DFT results

tetragonal B4BaIr4 (space group P42/n); r2SCAN; unscreened Drude plasma frequency ħω_p: 2.88 eV; unscreened plasma energy (minimum over polarisation directions): 1.81 eV; solar absorptance of an opaque sample: 51 %; fraction of daylight transmitted by a 10-nm-thick film: 25 %; bandwidth of hyperbolic dispersion: 0.00 eV; average interband dielectric loss factor ε″ over the 800–2500 nm band: 21
tetragonal Ca2Ge4Ir3Rh (space group P-4m2); r2SCAN; unscreened Drude plasma frequency ħω_p: 3.93 eV; unscreened plasma energy (minimum over polarisation directions): 2.09 eV; lowest plasmon frequency: 18.44 eV; localised surface plasmon Q factor (−ε1/ε2) for 633 nm light: 0.46; solar absorptance of an opaque sample: 39 %; fraction of daylight transmitted by a 10-nm-thick film: 31 %
tetragonal GaMg3Zn2 (space group P4/mmm); r2SCAN; unscreened Drude plasma frequency ħω_p: 8.79 eV; unscreened plasma energy (minimum over polarisation directions): 8.63 eV; lowest plasmon frequency: 12.36 eV; localised surface plasmon Q factor (−ε1/ε2) for 633 nm light: 3.6; solar absorptance of an opaque sample: 13 %; fraction of daylight transmitted by a 10-nm-thick film: 26 %
tetragonal MnV2 (space group I4/mmm); r2SCAN; unscreened Drude plasma frequency ħω_p: 5.07 eV; unscreened plasma energy (minimum over polarisation directions): 3.98 eV; lowest plasmon frequency: 10.47 eV; solar absorptance of an opaque sample: 38 %; fraction of daylight transmitted by a 10-nm-thick film: 12 %; bandwidth of hyperbolic dispersion: 0.00 eV
Tb (space group Im-3m); r2SCAN; unscreened Drude plasma frequency ħω_p: 4.76 eV; lowest plasmon frequency: 12.61 eV; solar absorptance of an opaque sample: 44 %; fraction of daylight transmitted by a 10-nm-thick film: 32 %; average interband dielectric loss factor ε″ over the 800–2500 nm band: 14
tetragonal PtSiTh (space group I41md); r2SCAN; unscreened Drude plasma frequency ħω_p: 3.05 eV; unscreened plasma energy (minimum over polarisation directions): 2.18 eV; lowest plasmon frequency: 14.96 eV; solar absorptance of an opaque sample: 51 %; fraction of daylight transmitted by a 10-nm-thick film: 31 %; bandwidth of hyperbolic dispersion: 0.00 eV
orthorhombic Cd2Eu5FSb5 (space group Cmcm); r²SCAN+rVV10; unscreened Drude plasma frequency ħω_p: 1.47 eV; unscreened plasma energy (minimum over polarisation directions): 0.60 eV; lowest plasmon frequency: 12.17 eV; solar absorptance of an opaque sample: 65 %; fraction of daylight transmitted by a 10-nm-thick film: 43 %; bandwidth of hyperbolic dispersion: 0.00 eV
cubic CaMg3 (space group Fm-3m); r2SCAN; unscreened Drude plasma frequency ħω_p: 5.05 eV; lowest plasmon frequency: 10.35 eV; localised surface plasmon Q factor (−ε1/ε2) for 633 nm light: 0.92; solar absorptance of an opaque sample: 27 %; fraction of daylight transmitted by a 10-nm-thick film: 26 %; average interband dielectric loss factor ε″ over the 800–2500 nm band: 39